First-principles data

| Compound | Space group | System | Functional | Remark | Result |
|---|---|---|---|---|---|
| baddeleyite-type HfO₂ | - | (Hᵢ–Sc_Hf) defect complex, overall spin moment 1 μB when the defect charge is -1, 0 μB when it is -2 | r2SCAN | one charge is never the lowest (negative U); the pair isn't bound at some charges; one vibration describes it poorly; from an extrapolated curve; such values missed their lab check | Huang–Rhys factor S for relaxation in charge state -2 from the geometry of charge state -1 57 |
| monoclinic InGaZnO₄ | P2/m | P_O center, ordered cation arrangement, at the O site with 2 Ga and 2 Zn nearest neighbours, mean distance 2.03 Å, net magnetization 0 μB in charge state +1 and 1 μB in charge state 0, metastable structure in charge state +1 | HSE06 | one charge is never the lowest (negative U); one vibration describes it poorly; such values missed their lab check | Huang–Rhys factor S for relaxation in charge state +1 from the geometry of charge state 0 40; ħΩ (charge +1, +1/0 configuration coordinate) 32 meV; ħΩ (charge 0, +1/0 configuration coordinate) 20 meV; spectral width of the emission at T = 0 K (h⁺ capture, initial q = 0) 0.34 eV |